DFT results

LDA gives C2Ge5Si3 (No. 44) (remark: doubtful: it includes the strain energy of another functional's geometry) a formation energy from the elements of 0.4 eV atom⁻¹.